SrAlSi (space group P-6m2), r2SCAN structure by HSE06 + Boltzmann transport with a constant mean free path (remark: not checked against measurements) → transverse orbital magnetoresistance Δρ/ρ (averaged over three axes, with field times mean free path at 100 T nm) 0.48 %, transverse orbital magnetoresistance Δρ/ρ (averaged over three axes, with field times mean free path at 1000 T nm) 24 %, longitudinal orbital magnetoresistance Δρ/ρ (averaged over three axes, with field times mean free path at 100 T nm) 0.23 %, longitudinal orbital magnetoresistance Δρ/ρ (averaged over three axes, with field times mean free path at 1000 T nm) 12 %
epsilon-InNi, relaxed using the r2SCAN functional by HSE06 + Boltzmann transport with a constant mean free path (remark: not checked against measurements) → transverse orbital magnetoresistance Δρ/ρ (averaged over three axes, with field times mean free path at 100 T nm) 0.84 %, transverse orbital magnetoresistance Δρ/ρ (averaged over three axes, with field times mean free path at 1000 T nm) 22 %, longitudinal orbital magnetoresistance Δρ/ρ (averaged over three axes, with field times mean free path at 100 T nm) 0.42 %, longitudinal orbital magnetoresistance Δρ/ρ (averaged over three axes, with field times mean free path at 1000 T nm) 11 %